First-principles data

formula, symmetry, case, theory, remark, result
AlVO4, I-4m2, "(100) biaxial strain, ε∥ = +1%, ε⊥ = 0", DFT (PBEsol), -, hole mass (harmonic mean over directions) 1.979 m_e
SnSiO4, I-4, on the lattice of GeSiO4, optB88-vdW, -, hole mass (harmonic mean over directions) 2.198 m_e; elastic constant C11 53.65 GPa; elastic constant C12 23.71 GPa; elastic constant C13 50.99 GPa; elastic constant C33 52.18 GPa
MgGeN2, P3m1, -, DFT-LDA, doubtful, hole mass (harmonic mean over directions) 0.496 m_e
AlB3N3As, Imm2, in the AlB3N3P lattice, DFT-LDA, -, hole mass (harmonic mean over directions) 0.504 m_e
thortveitite (Sc2Si2O7), C2/m, +2% biaxial strain in the (001) plane, DFT (PBEsol), doubtful: the differences between the cells may be largely numerical noise or rounding, hole mass (harmonic mean over directions) 2.041 m_e
w-BN, P63mc, -2.4% uniaxial strain along [1-100], GFN1-xTB (tight binding), -, "hole mass (harmonic mean over directions) 0.997 m_e; energy relative to the unstrained cell 9.566 meV/atom; uniaxial stress, positive in tension -21.86 GPa"
InGa3Se3S, P3m1, -, LDA+SOC, -, hole mass (harmonic mean over directions) 0.211 m_e
C5Si, P3m1, +1.5% (0001) biaxial strain, DFT (PBEsol), -, "hole mass (harmonic mean over directions) 0.519 m_e; energy relative to the unstrained cell 7.598 meV/atom; mean in-plane stress, positive in tension 11.20 GPa"
Ba2ZrTiO6, P4/mmm, -1% axial strain in the [001] direction, DFT (PBEsol), doubtful, hole mass (harmonic mean over directions) 1.270 m_e
Sn2Hf2S7Se, P3m1, -, PBE+D3(BJ), -, hole mass (harmonic mean over directions) 0.538 m_e
NbOCl3, P4_2/mnm, at 1.5 GPa, r²SCAN+D3(BJ), -, hole mass (harmonic mean over directions) 1.499 m_e
GeSi3O8, P-4, "(001) biaxial strain, ε∥ = +2.4%, ε⊥ = 0", DFT (PBEsol), doubtful, hole mass (harmonic mean over directions) 3.889 m_e
cubic LaAlO3, -, "(111) biaxial strain, ε∥ = +4.5%, ε⊥ = 0", PBE+D3(BJ), -, "hole mass (harmonic mean over directions) 0.966 m_e; energy relative to the unstrained cell 61.41 meV/atom; mean in-plane stress, positive in tension 18.39 GPa"
Mg2CdZnO4, Pm, -0.8% biaxial strain in the (001) plane, AM05, -, "hole mass (harmonic mean over directions) 0.850 m_e; energy relative to the unstrained cell 0.724 meV/atom; mean in-plane stress, positive in tension -1.115 GPa"
bütschliite K2CaC2O6, -, +3% axial strain in the [1-100] direction, PBEsol+D3, doubtful, hole mass (harmonic mean over directions) 2.198 m_e
chloromagnesite (MgCl2), -, -, PBE+D3(BJ), doubtful, hole mass (harmonic mean over directions) 1.245 m_e